Computed values

Task: estimate the r2SCAN meta-GGA result for Al3As2Sb [P3m1] ((0001) biaxial strain, ε = +1%) (remark: without LO-TO splitting).
Answer: ω_max(Γ) 370 cm^-1